{"formula": "TiCl2 (titanium dichloride)", "sg": "P-3m1", "case": "under 1.5 GPa pressure", "xc": "r²SCAN", "density of states N(E) averaged over approximately E_F ± 0.2 eV [states/eV per atom]": 0.625}
{"formula": "GaSe", "sg": "Fm-3m", "xc": "r²SCAN", "density of states N(E) averaged over approximately E_F ± 0.2 eV [states/eV per atom]": 0.402, "mean Fermi velocity ⟨v_F⟩ [10⁵ m/s]": 9.839}
{"formula": "Bi2TiScO6", "sg": "Amm2", "case": "on the lattice of Bi2TiAlO6", "xc": "AM05", "density of states N(E) averaged over approximately E_F ± 0.2 eV [states/eV per atom]": 0.281}
{"formula": "Pt2Al3", "sg": "P-3m1", "case": "under 16 GPa pressure", "xc": "revTPSS", "density of states N(E) averaged over approximately E_F ± 0.2 eV [states/eV per atom]": 0.165}